DFT results

We ran r²SCAN + SOC on hole-type charge carriers in CuScHfSe4 (No. 74) (remark: The undoped crystal's own electrons and holes change the coefficient by 10 μV/K or more up to 10¹⁹ per cm³ at 300 K, up to 10²⁰ at 600 K and up to 10²⁰ at 900 K, and the second set's often at heavier doping and lower temperature too. Those values, of which some even have their sign reversed, hang on the gap, and on giving electrons and holes the same relaxation time. r2SCAN usually makes a gap too narrow. HSE06 gives these bands a gap of 0.47 eV) and found that its S (600 K, doping 1e+18 cm⁻³) is -1 μV K⁻¹, its S (600 K, doping 1e+19 cm⁻³) is 40 μV K⁻¹, its S (600 K, doping 1e+20 cm⁻³) is 158 μV K⁻¹ and its S (600 K, doping 1e+21 cm⁻³) is 78 μV K⁻¹.

We ran HSE06 + SOC on conduction electrons in MgS2O7 (No. 2) and found that its S (600 K, doping 1e+18 cm⁻³) is -518 μV K⁻¹, its S (600 K, doping 1e+19 cm⁻³) is -321 μV K⁻¹ and its S (600 K, doping 1e+20 cm⁻³) is -142 μV K⁻¹.

When holes in CsLaNb2O7 (P4/mmm) is calculated with r²SCAN + SOC, the S (600 K, doping 1e+18 cm⁻³) is 776 μV K⁻¹, the S (600 K, doping 1e+19 cm⁻³) is 578 μV K⁻¹, the S (600 K, doping 1e+20 cm⁻³) is 380 μV K⁻¹ and the S (600 K, doping 1e+21 cm⁻³) is 190 μV K⁻¹.

When conduction electrons in BeCN2 (No. 119) is calculated with HSE06 + SOC, the S (600 K, doping 1e+18 cm⁻³) is -646 μV K⁻¹, the S (600 K, doping 1e+19 cm⁻³) is -448 μV K⁻¹, the S (600 K, doping 1e+20 cm⁻³) is -256 μV K⁻¹ and the S (600 K, doping 1e+21 cm⁻³) is -107 μV K⁻¹.

When hole-type charge carriers in Sr4Nb2O9 (No. 176) is calculated with r²SCAN + SOC (remark: The holes are so heavy that they may hop rather than move in bands, which the calculation assumes), the S (600 K, doping 1e+18 cm⁻³) is 799 μV K⁻¹, the S (600 K, doping 1e+19 cm⁻³) is 600 μV K⁻¹, the S (600 K, doping 1e+20 cm⁻³) is 402 μV K⁻¹ and the S (600 K, doping 1e+21 cm⁻³) is 201 μV K⁻¹.

When conduction electrons in tetragonal Mg2CoH5 is calculated with HSE06 + SOC, the S (600 K, doping 1e+18 cm⁻³) is -608 μV K⁻¹, the S (600 K, doping 1e+19 cm⁻³) is -410 μV K⁻¹, the S (600 K, doping 1e+20 cm⁻³) is -219 μV K⁻¹ and the S (600 K, doping 1e+21 cm⁻³) is -74 μV K⁻¹.

We ran HSE06 + SOC on hole-type charge carriers in ordered Sb2Se1.5S1.5 (No. 11) and found that its S (600 K, doping 1e+18 cm⁻³) is 662 μV K⁻¹, its S (600 K, doping 1e+19 cm⁻³) is 464 μV K⁻¹, its S (600 K, doping 1e+20 cm⁻³) is 272 μV K⁻¹ and its S (600 K, doping 1e+21 cm⁻³) is 115 μV K⁻¹.

When conduction electrons in ordered BaTe0.5Se1.5 (No. 71) is calculated with HSE06 + SOC, the S (600 K, doping 1e+18 cm⁻³) is -2 μV K⁻¹, the S (600 K, doping 1e+19 cm⁻³) is -2 μV K⁻¹, the S (600 K, doping 1e+20 cm⁻³) is -1 μV K⁻¹ and the S (600 K, doping 1e+21 cm⁻³) is -1 μV K⁻¹.